Simulation summary

formula, space group, system, method, result
Rb2ZnP2Se6, P-1, "neutral Se-site vacancy (site 3 of 6), 44-atom cell", AK13, theoretical largest eigenvalue gap in the neighborhood of the Fermi level 2.251 eV; theoretical gap between the highest occupied and lowest unoccupied levels 2.251 eV
Heusler HfCu2Al, -, "Zn-on-Cu substitution, 1 in 16", AM05, N(E) within ~0.4 eV of EF 0.312 states/eV per atom